Computed values

gaseous P(OEt)2, name: diethoxophosphorus; G0W0@ωB97X-D3(BJ)//ωB97X-D3(BJ) (remark: not checked against measurements); ionization energy of occupied level 19, counted from the highest, degenerate levels grouped 21.0 eV; ionization energy of occupied level 20, counted from the highest, degenerate levels grouped 24.6 eV; ionization energy of occupied level 21, counted from the highest, degenerate levels grouped 31.1 eV; ionization energy of occupied level 22, counted from the highest, degenerate levels grouped 32.1 eV
gaseous Cr(CO)5(NCMe), name: (acetonitrile)pentacarbonylchromium; G0W0@ωB97X-D3(BJ)//ωB97X-D3(BJ) (remark: not checked against measurements); ionization energy of occupied level 19, counted from the highest, degenerate levels grouped 34.1 eV
gaseous OsI3, name: osmium triiodide; G0W0@ωB97X-D3(BJ)//ωB97X-D3(BJ) (remark: not checked against measurements); ionization energy of occupied level 19, counted from the highest, degenerate levels grouped 12.9 eV; ionization energy of occupied level 20, counted from the highest, degenerate levels grouped 13.2 eV; ionization energy of occupied level 21, counted from the highest, degenerate levels grouped 21.1 eV; ionization energy of occupied level 22, counted from the highest, degenerate levels grouped 21.5 eV; ionization energy of occupied level 23, counted from the highest, degenerate levels grouped 21.7 eV
gaseous Ru(MeCp)H, name: hydrido(methylcyclopentadienyl)ruthenium; G0W0@ωB97X-D3(BJ)//ωB97X-D3(BJ) (remark: not checked against measurements); ionization energy of occupied level 19, counted from the highest, degenerate levels grouped 27.1 eV
gaseous HtBu-amd, name: N,N'-di-tert-butylacetamidine; G0W0@ωB97X-D3(BJ)//ωB97X-D3(BJ) (remark: not checked against measurements); ionization energy of occupied level 19, counted from the highest, degenerate levels grouped 22.1 eV; ionization energy of occupied level 20, counted from the highest, degenerate levels grouped 23.2 eV; ionization energy of occupied level 21, counted from the highest, degenerate levels grouped 24.1 eV; ionization energy of occupied level 22, counted from the highest, degenerate levels grouped 25.2 eV; ionization energy of occupied level 23, counted from the highest, degenerate levels grouped 27.0 eV; ionization energy of occupied level 24, counted from the highest, degenerate levels grouped 29.0 eV
gaseous CoCp(PF3), name: (cyclopentadienyl)(trifluorophosphine)cobalt; G0W0@ωB97X-D3(BJ)//ωB97X-D3(BJ) (remark: not checked against measurements); ionization energy of occupied level 19, counted from the highest, degenerate levels grouped 14.1 eV; ionization energy of occupied level 20, counted from the highest, degenerate levels grouped 15.7 eV; ionization energy of occupied level 21, counted from the highest, degenerate levels grouped 16.1 eV; ionization energy of occupied level 22, counted from the highest, degenerate levels grouped 17.3 eV; ionization energy of occupied level 23, counted from the highest, degenerate levels grouped 17.5 eV; ionization energy of occupied level 24, counted from the highest, degenerate levels grouped 18.0 eV
gaseous CoO(OH), name: hydroxooxocobalt; G0W0@ωB97X-D3(BJ)//ωB97X-D3(BJ) (remark: not checked against measurements); ionization energy of occupied level 19, counted from the highest, degenerate levels grouped 30.2 eV
gaseous GaMe2(NMe3), name: dimethyl(trimethylamine)gallium; G0W0@ωB97X-D3(BJ)//ωB97X-D3(BJ) (remark: not checked against measurements); ionization energy of occupied level 19, counted from the highest, degenerate levels grouped 24.1 eV; ionization energy of occupied level 20, counted from the highest, degenerate levels grouped 24.2 eV; ionization energy of occupied level 21, counted from the highest, degenerate levels grouped 29.6 eV
gaseous Rh(acac)(CO), name: (acetylacetonato)(carbonyl)rhodium; G0W0@ωB97X-D3(BJ)//ωB97X-D3(BJ) (remark: not checked against measurements); ionization energy of occupied level 19, counted from the highest, degenerate levels grouped 18.7 eV; ionization energy of occupied level 20, counted from the highest, degenerate levels grouped 19.5 eV; ionization energy of occupied level 21, counted from the highest, degenerate levels grouped 22.7 eV; ionization energy of occupied level 22, counted from the highest, degenerate levels grouped 24.1 eV; ionization energy of occupied level 23, counted from the highest, degenerate levels grouped 24.8 eV; ionization energy of occupied level 24, counted from the highest, degenerate levels grouped 31.7 eV
gaseous Ru(MeCp)2, name: bis(methylcyclopentadienyl)ruthenium; G0W0@ωB97X-D3(BJ)//ωB97X-D3(BJ) (remark: not checked against measurements); ionization energy of occupied level 19, counted from the highest, degenerate levels grouped 22.3 eV; ionization energy of occupied level 20, counted from the highest, degenerate levels grouped 23.7 eV; ionization energy of occupied level 21, counted from the highest, degenerate levels grouped 26.7 eV
gaseous SiCl3(Me-amd), name: trichloro(N,N'-dimethylacetamidinato)silane; G0W0@ωB97X-D3(BJ)//ωB97X-D3(BJ); ionization energy of occupied level 19, counted from the highest, degenerate levels grouped 19.1 eV
gaseous VCl3(NCO), name: trichloro(isocyanato)vanadium; G0W0@ωB97X-D3(BJ)//ωB97X-D3(BJ) (remark: not checked against measurements); ionization energy of occupied level 19, counted from the highest, degenerate levels grouped 29.2 eV; ionization energy of occupied level 20, counted from the highest, degenerate levels grouped 34.8 eV